Computed values

GaN [P63mc], ordered alloy with Si on 1 of 8 N sites, hexagonal wurtzite, P3m1-symmetric Ga8N7Si cell with no net charge, stretched along [0001], free of lateral and shear stress
functional: RPBE
remark: not checked against measurements; earlier instabilities weren't tested
theoretical tensile strength, taken at the first true-stress peak: 16.2 GPa
ε_eng at peak tensile stress: 9.3 %
solute-induced relative change in the host's ideal strength in tension: -37.9 %